According to r2SCAN ΔSCF, an In atom (neighbours O at 2.12, 2.15, 2.17, 2.25 and 2.43 Å; H at 1.91 Å; nearest metal Zn at 3.01 Å; 1.91 Å from the defect) at an O vacancy holding two H (charge 0; as two H on metals; the missing O was bonded to 2 In and 1 Ga; nearest metals Ga at 1.7 Å, In at 2.0 Å, In at 2.4 Å, Ga at 3.3 Å and Zn at 3.8 Å) in amorphous InGaZnO4 with a low mass density of 4.75 g cm⁻³ (remark: not checked against measurements; a learned potential made the glass) has a XPS chemical shift ΔEb of the In 3d level relative to its mean in the defect-free film of -0.12 eV.